First-principles data

| crystal | case | method | remark | result |
|---|---|---|---|---|
| the reaction CH3NCH* → CH2NCH* + H* on Al-terminated θ-CuAl2(001) | - | RPBE//rev-vdW-DF2 | not checked against measurements | ΔE_rxn (species adsorbed separately) 0.39 eV |
| amorphous HfO2 surface bearing 6.7 OH groups per nm² | reaction [C6H6N]* + MoO2Cl2 → Cl* + [C6H6N]MoO2Cl at a full inhibitor layer of aniline (bound by aniline + OH* → C6H6N* + H2O; 4.2 per nm²), 1.19 nm² of surface per supercell | rev-vdW-DF2//r²SCAN+rVV10 | not checked against measurements; one patch of a glass that a learned potential made | reaction energy including product desorption, relative to the separated reactants -0.26 eV |
| bare Ru(0001) facet | reaction Ni(CO)4 → Ni(CO)3* + CO* (dissociative adsorption), slab model with a 1.01 nm² lateral cell | RPBE//r²SCAN+rVV10 | not checked against measurements | energy of reaction from isolated reactants to product, at the best site identified -2.68 eV |
| H loss from cyclo[CH2CH2CHCHCH2CHCHCH]* to the surface, giving cyclo[CCH2CH2CHCHCHCH2CH]* + H*, on Al/Ir-terminated IrAl(110) | - | RPBE//rev-vdW-DF2 | not checked against measurements | ΔE_rxn (species adsorbed separately) -0.17 eV |
| reaction TiI4* + SiH3* → TiI3* + SiH3I* on Si/Ti-terminated C54-TiSi2(131) (axes a < b < c) | - | rev-vdW-DF2 | this method puts whole depositions too far uphill | ΔE_rxn (species adsorbed separately) 0.52 eV |
| amorphous Si3N4 with 4.3×10¹⁴ cm⁻² NH2 and 4.3×10¹⁴ cm⁻² NH | reaction [C2H3O2]* + Hf(OtBu)4 → OtBu* + [C2H3O2]Hf(OtBu)3 (Hf(OtBu)4 = tetrakis(tert-butoxo)hafnium) at a full inhibitor layer of acetic acid (bound by AcOH + NH2* → C2H3O2* + NH3; 4.3 per nm²), less one molecule per cell,, 1.16 nm² of surface per supercell | HSE06-D3(BJ)//r²SCAN+rVV10 | not checked against measurements; its edge-sharing tetrahedra may be unusually reactive; one patch of a glass that a learned potential made; the slab has a lower form | reaction energy before product desorption, relative to the separated reactants -0.86 eV; reaction energy including product desorption, relative to the separated reactants -0.41 eV |
| reaction AlH(N(CH3)2)* → AlH* + N(CH3)2* on Al-terminated γ-TiAl(110) | - | RPBE//rev-vdW-DF2 | this method puts whole depositions too far uphill | ΔE_rxn (species adsorbed separately) 0.28 eV |
| amorphous Ta2O5 surface bearing 4.7 OH groups per nm² | reaction MoF6 → MoF5* + F* (with one of the surface's O pulled off it and onto the Mo in the product's settled form), 1.27 nm² of surface per supercell | rev-vdW-DF2//r²SCAN+rVV10 | not checked against measurements; one patch of a glass that a learned potential made; the slab has a lower form | ΔE, separated reactants → adsorbed products, annealed surface -1.57 eV |